{"formula": "ScAuGe (scandium gold germanide)", "sg": "P6_3mc, #186", "case": "(10-10) surface plane, 3.7 Å thick", "xc": "MACE-MPA-0 (machine-learned potential)", "surface energy [J/m²]": 1.22}
{"formula": "Al3B2InN6", "sg": "P1, #1", "xc": "PBE", "remark": "doubtful: the cells may differ in a second way, such as a distortion that only some of them made, so their differences needn't come from the stated change", "mean electron mass [electron masses]": 0.47}
{"formula": "K2LaNb4O12Sc", "sg": "I4/mmm, #139", "xc": "r2SCAN", "volume [Å³ per atom]": 12.9}
{"formula": "half-Heusler PdSnZr", "case": "neutral missing Sn atom, simulation box of 24 atoms", "xc": "r2SCAN", "mean outward shift of the defect site's first shell of neighbours [Å]": 0.030, "largest shift of a host atom [Å]": 0.030}